DFT results

Task: estimate the r²SCAN+rVV10 result for a surface N atom (bonded to 2 Al, and to W of the adsorbate; 0.2 Å above the adsorbate-free surface's top heavy atom; one of 2 alike) beside reacted WF6 (split into F4W (on Al and N) and 2 × F (on Al)) on clean AlN(10-10) (adsorbed at a surface density of 1.08 × 10¹⁴ per cm²) (remark: other products may be lower).
Answer: shortest N-Al bond distance 1.90 angstrom, longest N–Al bond length 1.95 angstrom and r(N_surf–W_ads) 1.85 angstrom